First-principles data

Calculations on lithium incorporated on the cadmium sublattice (Li_Cd) (site 1 of 3) in Zn5Cd3Se4Te4 (No. 8) (sublattice concentration 1/9) with HSE06 (remark: doubtful: the run may have ended in a false, metastable or unconverged electronic or spin state) yield a computed widest band gap in the vicinity of the Fermi level of 0.734 eV, a computed HOMO-LUMO energy gap ΔEHL of 0.000 eV, a M_tot per cell of 0.000 Bohr magnetons and a maximum local spin moment of 0.061 Bohr magnetons.

Calculations on GaTaSc (No. 129) with HSE06 yield a computed band gap of 0.00 eV.

Calculations on a neutral nickel antisite on the niobium site (Ni_Nb) in Ni3Nb2Si (No. 166) (24-atom cell, chemical potentials of the pure elements) with r²SCAN yield an energy of formation of 0.17 eV.

Calculations on ordered NiGe0.25Si0.75 (No. 36) with HSE12 yield a DOS near EF (about ±0.4 eV) of 0.179 states/eV per atom.

With r2SCAN+SOC, we obtain for a neutral vacancy on the indium sublattice (V_In) in InRu3Ta2 (No. 123) (24-atom supercell) a DOS near EF (about ±0.4 eV) of 0.572 states/eV per atom.

Calculations on SnFe2Mn (No. 166) with r²SCAN yield a DOS near EF (about ±0.4 eV) of 0.881 states/eV per atom, a spin polarization near EF of -38.73 % and a maximum local spin moment of 3.547 Bohr magnetons.

With mTASK, we obtain for a two-dimensional crystal of Sb2SeTe2 an ionisation energy of 5.11 eV.

With rVV10, we obtain for a two-dimensional crystal of ScOCl (scandium oxychloride) (No. 59) (2-layer) a cleaving energy of 0.26 J/m2.

With SCAN+rVV10, we obtain for antimony incorporated on the germanium sublattice (Sb_Ge) in ZrBaGeO5 (No. 15) (sublattice concentration 1/4) a M_tot per cell of 1 Bohr magnetons and a maximum local spin moment of 0.197 Bohr magnetons.

With r²SCAN, we obtain for arsenic incorporated on the lead sublattice (As_Pb) (site 1 of 2) in Pb3O4 (red lead) (No. 55) (sublattice concentration 1/12) (remark: doubtful) a lattice parameter along the a axis of 6.908 Å.

With HSE12, we obtain for a neutral silicon antisite on the nickel site (Si_Ni) in Ni2ScSi (No. 194) (32-atom supercell) a DOS near EF (about ±0.4 eV) of 0.238 states/eV per atom.

Calculations on PtNi2Al3 (P4/mmm) with r²SCAN yield a DOS near EF (about ±0.4 eV) of 0.387 states/eV per atom.